compound; symmetry; case; method; result
tetradymite (Bi2Te2S); R-3m; Bi 4f7/2 core level; HSE06 hybrid DFT; binding energy from the valence band top 156.13 eV
WMoTe4; Cmm2; -; HSE06 + SOC; "undoped conductivity over relaxation time (600 K) 0.00025 ×10¹⁸ per Ω m s; undoped conductivity over relaxation time (900 K) 0.015 ×10¹⁸ per Ω m s"
CaPd2Al3; P6/mmm, No. 191; -; r2SCAN meta-GGA; "electron phonon coupling lambda 0.35; three lowest branches share of lambda 11 %; superconducting temperature 0.00 K; superconducting temperature anisotropic 0.12 K; Sommerfeld coefficient with phonon enhancement 7.3 mJ/(K² mol of formula units); states of both spins at Fermi level 0.38 per eV per atom"
γ-Li3PS4; -; at T = 300 K; r2SCAN meta-GGA; "frequency below which heat is carried (50%) 48 cm-1; frequency below which heat is carried (90%) 124 cm-1"
FeTh2S5; C2/c, No. 15; -; r²SCAN and HSE06; static dielectric constant 22.5
MgScRhO4; Imma, No. 74; at T = 300 K; r2SCAN meta-GGA; "lattice thermal conductivity 37 W/(m K); isotopically pure lattice thermal conductivity 37 W/(m K); lattice thermal conductivity in 100 nm grains 15 W/(m K); lattice thermal diffusivity 14 mm²/s; isochoric heat capacity 2.70 MJ/(m³ K); heat capacity weighted anharmonic linewidth percent of frequency 0.79"
MoSeS; P-6m2, No. 187; at T = 600 K; r²SCAN+rVV10; "lattice thermal conductivity 23 W/(m K); isotopically pure lattice thermal conductivity 25 W/(m K); lattice thermal conductivity in 100 nm grains 13 W/(m K); lattice thermal diffusivity 11 mm²/s; isochoric heat capacity 2.07 MJ/(m³ K); heat capacity weighted anharmonic linewidth percent of frequency 0.57"
Mg2V2O7; C2/c; electrons; HSE06 + SOC; "Seebeck coefficient at 600 K (doping 1e+18 per cm³) -780 μV/K; Seebeck coefficient at 600 K (doping 1e+19 per cm³) -582 μV/K; Seebeck coefficient at 600 K (doping 1e+20 per cm³) -383 μV/K; Seebeck coefficient at 600 K (doping 1e+21 per cm³) -184 μV/K"